Simulation summary

TiSi2 (Cmcm), C49 structure, axes a < c < b, in tension along [001], other stresses relaxed
functional: r2SCAN
remark: past the first instability in r2SCAN
d_min(Si–Si) at peak stress (neighbor pairs of the unstrained lattice): 2.57 Å
length of the longest original Si–Si bond at the stress maximum: 2.71 Å
shortest interatomic distance d(Ti–Si) at the highest stress for pairs that were neighbours before straining: 2.63 Å
maximum Ti–Si bond length at peak stress (bonds as defined in the unstrained crystal): 2.85 Å

SnO₂(110) (rutile, fluorinated, F coverage 9.3 nm⁻²), reaction Sn* + THF(g) → Sn(THF)* at a top Sn atom (originally bonded to 5 O and 1 F), cell area 1.29 nm²
functional: rev-vdW-DF2//r2SCAN+rVV10
remark: not checked against measurements; a state may be metastable; sensitive to the slab's thickness
reaction energy of the ligand's uptake: 0.62 eV

wurtzite-type AlN with zinc substituted on 16.7% and titanium on 16.7% of the cation sites, (0001) film, 0% biaxial strain, Al₃₂Zn₈Ti₈N₄₈ SQS cell, homogeneous polarization switching via the h-BN-like structure
functional: r2SCAN+rVV10
remark: not checked against measurements
switching barrier E_b: 328.2 meV per formula unit
energy of the switched state relative to the initial state, with the dopant sites unchanged: -2.4 meV per formula unit
half the switched polarization along c: 128.8 μC cm⁻²

Al(CH3)2(Cp)* → Al(CH3)(Cp)* + CH₃* on the Al/Ru-terminated RuAl(110) surface
functional: harmonic transition-state theory on r2SCAN+rVV10//rev-vdW-DF2
remark: the same calculation in rev-vdW-DF2 missed its lab check on barriers; no saddle was found on the path; the slab's lower magnetic state isn't used
base-10 logarithm of the reactive sticking coefficient at 300 °C: 0.0

vacancy-compensated Gd-doped Pca2₁ Hf₀.₅Zr₀.₅O₂, Gd on 12.5% of cation sites and vacancies on 3.12% of O sites, in-plane lattice fixed to the polar phase's (111) plane at -2% biaxial strain, most stable orientation of this phase, one Hf₁₄Zr₁₄Gd₄O₆₂ special quasirandom structure
functional: r2SCAN+rVV10
cell volume normalised by the number of cation sites: 33.81 Å3
mean biaxial stress (tension positive): -5.9 GPa

Al₂Cu (I4/mcm), randomly distributed Re_Cu substitutional defects, 11.9 defects per 100 lattice sites, i.e. 36% of the Cu sublattice
functional: r2SCAN on PBEsol geometries
remark: not fully relaxed
approximate relative contribution of copper to the PDOS at E_F: 25 %
approximate relative contribution of aluminum to the PDOS at E_F: 29 %
approximate relative contribution of rhenium to the PDOS at E_F: 46 %

Ge (Fd3̄m), Ag_Ge at the 30° Shockley partial, Burgers vector 1/6⟨112⟩, line along ⟨110⟩, glide plane (111), core structure: glide set, with its core atoms paired along the line, one defect per 16.1 Å of line
functional: HSE06 on r2SCAN geometries
remark: the same calculation in r2SCAN missed its lab check in Si; an electronic state is unsure
E_b to the dislocation (q = -1, E_b > 0 attractive): 1.45 eV

C (Fd-3m), Ge on C's site next to N on C's site, charge 0, Cs symmetry
functional: r2SCAN
average distance between the defect N atom and 2 neighboring C atoms: 1.426 Å
total spin magnetic moment: 1 μ_B